Calculated properties

Crystal	Symmetry	Theory	Result
RbK3Hg4Sb4Te10Se2	Pm, No. 6	G0W0@r2SCAN (with r2SCAN's spin-orbit coupling added)	calculated least direct gap by G0W0 with spin-orbit coupling 1.58 eV; calculated excess of the least direct gap over the band gap by G0W0 with spin-orbit coupling 0.00 eV
Hg13Cd2As8Cl12	P21/c, No. 14	HSE06, with r2SCAN's spin-orbit correction	calculated band gap in the photodiode 2.51 eV